Computed values

Crystal	Space group	System	Functional	Remark	Result
gas-phase protolysis MoH2Cp2 + N2H4 → MoH2(NH2NH)Cp + CpH	-	-	PW6B95-D3(BJ)//ωB97X-D3(BJ)	the same calculation in ωB97M-V missed its lab check on activation energies	Δ‡H at 298 K (singlet PES, referenced to separated reactants) 161.3 kJ/mol
gaseous ZrCl4(CO)⁻	-	doublet, anion of: carbonyltetrachlorozirconium	ωB97X-D3(BJ)	-	maximum Hirshfeld spin population ρ_s(Cl) 0.06; Hirshfeld spin population on the carbonyl ligand 0.40
Hf₀.₅Zr₀.₅O₂ in the tetragonal P42/nmc phase with 3.12% silicon substitution on the cation sublattice	-	zero external stress, random alloy modelled by one Zr₁₆Hf₁₅SiO₆₄ SQS	r²SCAN+rVV10	-	volume per cation site 33.15 Å³
the gas-phase abstraction Ni(acac)2 + Cl → Ni(CH3C(O)CHC(CH2)O)(acac) + HCl	-	acac: acetylacetonate	ωB97M-V//ωB97X-D3(BJ)	-	Eckart tunneling correction factor for the highest transition state at 100 °C 1; Eckart tunneling correction factor for the highest transition state at 200 °C 1; Eckart tunneling correction factor for the highest transition state at 300 °C 1; Eckart tunneling correction factor for the highest transition state at 400 °C 1
Al	Fm-3m	Cr_Al at the (111) CTB	DFT-r2SCAN	-	μ(Cr) at the nearest site to the fault plane 2.95 μB; magnetic moment of the chromium atom at a site remote from the fault plane 2.93 μB
splitting of chemisorbed CH₃F into adsorbed CH₃ and a fluorine adatom on Si-terminated MoSi₂(112) with the tetragonal structure	-	-	optB88-vdW//rev-vdW-DF2	not checked against measurements	reaction energy E_rxn, non-interacting separate adsorbates -3.02 eV
Cu	Fm-3m	Si-N pair (Si on Cu's site and interstitial N), 108-site supercell	RPBE on rescaled r²SCAN geometries	not checked against measurements; only an order of magnitude, with no vibrational entropy	equilibrium log₁₀[c_pair/(c_1 c_2)] in dilute solution at 100 °C (c_1 and c_2 for unpaired atoms, all concentrations per host atom) 7.6; equilibrium log₁₀[c_pair/(c_1 c_2)] in dilute solution at 400 °C (c_1 and c_2 for unpaired atoms, all concentrations per host atom) 4.6
the gas-phase reaction [GaCl2(OMe)]2 → 2 GaCl2(OMe)	-	-	a collision-limit estimate on CCSD(T)//PBE0-D3(BJ)	not checked against measurements	log10 of an upper bound on the high-pressure rate constant in s⁻¹ at 200 °C -5.0; log10 of an upper bound on the high-pressure rate constant in s⁻¹ at 300 °C -0.6; log10 of an upper bound on the high-pressure rate constant in s⁻¹ at 400 °C 2.5
Sr/Sn co-substituted wurtzite GaN with cation-site fractions of 12.5% Sr and 12.5% Sn	-	zero external stress, random alloy modelled by one Ga₃₆Sr₆Sn₆N₄₈ SQS	r²SCAN+rVV10	this method missed its lab check; the gap is narrow, which makes responses unsure	ε_xx^∞ (x ⊥ c) 6.16; electronic contribution-only relative permittivity ε_∞,33, 3 ∥ c 6.30
CHC(ads) → C2(ads) + H(ads) on NiSi(010) (Ni/Si termination, b < a < c)	-	-	RPBE//rev-vdW-DF2	not checked against measurements; the surface itself rearranges	reaction energy E_rxn, non-interacting separate adsorbates 0.42 eV
one Ru atom on free-standing monolayer 1T-TiS2 with one S vacancy in the upper face	-	-	HSE06+rVV10 on r²SCAN+rVV10 geometries	the same calculation in r2SCAN+rVV10 missed its lab check	transition-state energy relative to the isolated atom, for passage through the sheet -2.83 eV; ΔE_TS for passing through the sheet (ref. adatom on pristine sheet) 1.68 eV
cubic diamond (C)	-	Cr interstitial migration, path: the lowest for long-range travel, charge 0	DFT-PBEsol	a rival form or path lies close; the same calculation in r2SCAN missed its lab check	migration volume ΔV_m = ∂E_m/∂P 0.5 Å³; dE_m/dε for in-plane biaxial strain, (001) plane (ε > 0 in tension, min. over orientations) -98 meV/%; biaxial strain sensitivity of the activation energy for migration, (001) plane, tension positive, signed maximum over orientations 78 meV/%; minimum strain derivative of the migration barrier over orientations, uniaxial stress along [110] (tensile strain positive) -140 meV/%; maximum strain derivative of the migration barrier over orientations, uniaxial stress along [110] (tensile strain positive) 137 meV/%
gas-phase reaction HfBr4 + H2O → HfBr3(OH) + HBr	-	-	PBE0-D3(BJ)	not checked against measurements; the barrier from the reactants' complex may be much higher	ΔH^‡ at 298 K for one step, referenced to isolated reactants 16.7 kJ/mol; entropy change from separated reactants to the transition state of one step (298 K, 1 bar) -130 J/(mol K)
amorphous HfO₂ surface bearing 6.7 OH groups per nm²	-	reaction O-H* + Hf(OtBu)4 → O-Hf(OtBu)3* + tBuOH (Hf(OtBu)4 = tetrakis(tert-butoxo)hafnium) at a full inhibitor layer of aniline (bound by aniline + OH* → C6H6N* + H2O; 4.2 per nm²), 1.19 nm² of surface per supercell	rev-vdW-DF2//r²SCAN+rVV10	not checked against measurements; a surface atom is drawn up, over an unknown barrier; one patch of a glass that a learned potential made; the separated products may be too high	net reaction energy with reactants and products at infinite separation 0.99 eV
unsaturated bond on a C atom bonded to three Si atoms, close to the interface of SiO₂ on the polar faces of 4H-SiC, model 4	-	0.8 Å into the 4H-SiC from interface 2, the C face, (000-1), of 4H-SiC against SiO2, total charge 0, reaction: C• + H2 → C-H + H	LC-ωPBE	one path at one site in one model; the same calculation in HSE06 missed its lab check	transition-state energy relative to the isolated neutral dangling bond and gas-phase H₂ 1.12 eV; reaction energy at infinite separation of reactants and products 0.05 eV
aqueous conversion of [In(CH3N5)(OH)(H2O)4]²⁺ (octahedral, singlet, ligand bound by 1 ring N, protonated at ring N) to [In(CH3N5)(OH)(H2O)5]²⁺ (pentagonal bipyramidal, singlet, ligand bound by 1 ring N, protonated at ring N)	-	balanced by liquid water; ligand, in any protonation state: 5-aminotetrazolate	LC-ωPBE-D3(BJ)/SMD//B3LYP-D4 with no outer waters	not checked against measurements	standard Gibbs energy change (ΔG°, 25 °C) 29.3 kJ/mol
a free-standing (0001) film of 5 cation layers cut from wurtzite (P63mc) GaN	-	bare	r²SCAN+rVV10	not checked against measurements; it may have no barrier to the lower form; only metastable	vertical distance from cation layer 1 to cation layer 2, counted from the surface with positive bound charge 2.621 Å; vertical distance from cation layer 2 to cation layer 3, counted from the surface with positive bound charge 2.579 Å; vertical distance from cation layer 3 to cation layer 4, counted from the surface with positive bound charge 2.581 Å; vertical distance from cation layer 4 to cation layer 5, counted from the surface with positive bound charge 2.601 Å
HfZrO4	Pc	vacancy of O, polar orthorhombic phase, Hf and Zr in alternate (001) planes, charge 0, on the O site with 2 Hf at 2.12 to 2.24 Å and 2 Zr at 2.15 to 2.26 Å	DFT-r2SCAN	such values missed their lab check	initial-state O 1s core-level binding energy shift relative to the pristine crystal for an atom 3.5 Å from the defect center 0.01 eV; initial-state ΔE_B(O 1s), defective minus perfect crystal, for a single atom 3.6 Å from the defect centre (lower signed value of 2 site types there) -0.06 eV; O 1s BE(defective) − BE(pristine), initial state only, single atom, higher-valued of 2 kinds of site at 3.6 Å from the defect centre 0.00 eV; initial-state O 1s core-level binding energy shift relative to the pristine crystal for an atom 3.9 Å from the defect center -0.10 eV
face-centered cubic Pt	-	V_{Pt}-W_{Pt} associate, at the global minimum of its migration energy profile	DFT-PBEsol	this method missed its lab check	minimum principal component of the elastic dipole tensor (positive = expansive) -12.5 eV; median of the three elastic dipole tensor eigenvalues (positive when the crystal tends to expand) -11.6 eV; largest eigenvalue of the defect force-dipole tensor (positive when the defect expands the lattice) -11.6 eV
pristine (100) surface of TiN	-	reaction [C6H13S]* + MoCl5 → Cl* + [C6H13S]MoCl4 at a full inhibitor layer of hexanethiol (bound by HexSH → C6H13S* + ½ H2; 5.6 per nm²), less one molecule per cell,, 1.78 nm² supercell, gas pressure 10 Pa	transition-state theory on optB88-vdW//r²SCAN+rVV10	not checked against measurements; from a constrained structure, not a true saddle; the adsorbed precursor is ionized, so this holds only at about one per cell; the products lie above the transition state; with estimated vibrations	log10 of the site-normalized net reaction rate in s⁻¹ at 250 °C, with competing channels neglected 1.0; log10 of the site-normalized net reaction rate in s⁻¹ at 400 °C, with competing channels neglected 0.4; log10 of the site-normalized net reaction rate in s⁻¹ at 550 °C, with competing channels neglected 0.0
alpha-quartz O₂Si	-	P_{O} center, M_tot = 1 μ_B at q = +2, M_tot = 2 μ_B at q = +1, metastable state at q = +1	HISS	it has rearranged away from the named sites	ΔQ (+2/+1) 9.02 amu^½ Å; maximum ionic displacement between the +2 and +1 charge states 0.76 Å
gas-phase abstraction Ir(MeCp)(chd) + O → Ir(cyclo[C(CH2)CHCHCHCH])(chd) + OH	-	chd: 1,3-cyclohexadiene	ωB97M-V//ωB97X-D3(BJ)	this method missed its lab check on activation energies; a lower saddle may exist	298 K activation enthalpy for the triplet channel measured from the separated-reactant asymptote 7.2 kJ/mol
free pair of neutral helium and manganese atoms	-	vs. E_cm, classical scattering on the repulsive part of V(r), lowest state found	scalar-relativistic CCSD(T)	not checked against measurements	momentum transfer cross-section σ_mt at a collision energy of 100 eV 1.20 Å²; momentum transfer cross-section σ_mt at a collision energy of 300 eV 0.564 Å²; momentum transfer cross-section σ_mt at a collision energy of 1000 eV 0.221 Å²; momentum transfer cross-section σ_mt at a collision energy of 3000 eV 0.0742 Å²
reaction ScFCl₂(g) + e⁻ → ScFCl(g) + Cl⁻(g)	-	-	CCSD(T)//ωB97X-D3(BJ)	not checked against measurements	thermochemical reaction threshold ΔE(0 K) 1.81 eV
aqueous cleavage of the B-O bond of B(OH)2-OSi(OH)3 (a cluster model of borosilicate glass) by acetic acid	-	3 extra explicit H2O, [etchant] = 1 M, associative pathway	PBE0-D3(BJ)/SMD//B3LYP-D4	this method missed its lab check	Gibbs free energy barrier at 25 °C (largest rise from the reactants or any preceding minimum) 61.7 kJ/mol; log10 of the Eyring rate constant per bond (s⁻¹) at 25 °C and 1 M etchant 2.0
IrAl	Pm-3m	slip by 1/2[1-11] on (110), under 2% tensile biaxial strain in the plane	LDA on r²SCAN geometries	not checked against measurements	generalised stacking fault energy at complete slip, with relaxation restricted to the normal direction 1588 mJ/m²
fluorinated α-Al2O3(0001), with 15.3 bridging F per nm²	-	recoil ejection of AlF from the surface, kick along the outward normal to the group AlF as a whole with ligands that it shared with its neighbours, which has 3 Al-O, 2 Al-F and 1 F-Al bonds to the surface and whose Al lies 0.84 Å below the highest atom, 1.37 nm² cell at 0 K, one trajectory after a recoil of 7.416 eV	r²SCAN molecular dynamics	may be off, as the trajectory didn't conserve energy well	perpendicular kinetic energy E_⊥ of AlF at 9.66 fs 5.33 eV; perpendicular kinetic energy E_⊥ of AlF at 23.48 fs 2.95 eV; perpendicular kinetic energy E_⊥ of AlF at 39.44 fs 1.73 eV; perpendicular kinetic energy E_⊥ of AlF at 59.3 fs 1.70 eV; perpendicular kinetic energy E_⊥ of AlF at 77.01 fs 1.26 eV; perpendicular kinetic energy E_⊥ of AlF at 106.74 fs 0.32 eV
CuAu-ordered AlAs₂Ga	-	Ag_{Al} center, ordered alloy	DFT-r2SCAN	-	d_min(Ag–As), q = 0 2.51 Å; off-center distance of the Ag dopant, charge state 0 0.05 Å; d_min(Ag–As), q = -1 2.52 Å; off-center distance of the Ag dopant, charge state -1 0.01 Å; d_min(Ag–As), q = -2 2.52 Å; off-center distance of the Ag dopant, charge state -2 0.02 Å
amorphous multicomponent oxide with In, Ga and Zn cations in a mole ratio of 1:1:2	-	O atom (bonded to 2 In and 1 Zn; 3.69 Å from the defect) at an O vacancy holding one H (charge -1; as H on metal; the missing O was bonded to 1 Ga and 2 Zn; nearest metals Zn at 1.6 Å, Zn at 1.9 Å, Ga at 2.0 Å, Zn at 2.9 Å and Ga at 3.3 Å)	DFT-r2SCAN	not checked against measurements; a learned potential made the glass; it may ionize in a larger cell; metals trap two of the electrons, and in HSE06 such forms are almost never as stable as charge +1; without the cell's charged background, about 0.2 eV higher per unit of positive charge; with the core hole its sign may differ	initial-state O 1s core-level binding energy shift relative to the O average in the defect-free film -0.74 eV; O 1s binding energy shift in the initial-state approximation, relative to the same atom without the defect -0.27 eV
gas-phase dissociation RhMe(CO)4⁻ → Rh(CO)4 + CH3⁻	-	-	ωB97M-V//ωB97X-D3(BJ)	not checked against measurements; the ion is at best metastable	dissociation energy D_0 2.45 eV
NiSi₂ (fluorite, C1), Σ11 (113)[1-10] symmetric tilt GB, S on Ni site	-	substitutional at the most compressed Ni site, one solute per 0.72 nm²	DFT-r2SCAN	not checked against measurements; the solute relaxes over 1 Å off that site	energy change on moving the solute from a substitutional site in bulk NiSi₂ to the segregation site -0.06 eV
hexagonal La₂O₃	-	Cl_{O} center, substitutional site 1a, first coordination shell 6 × La and 6 × O, average site-to-neighbour distance 2.94 Å	DFT-HSE06	a lower state may be missing; a further charge may be stable; this method missed its lab check	q_max (stable charge states) 1 e